Calculated properties

At the optB88-vdW level, ordered Al4.5In1.5S7 (#6) (remark: doubtful: it includes the strain energy of another functional's geometry) shows a mixing energy relative to In6S7 and Al6S7 in the P21/m structure of -7.856 meV atom⁻¹.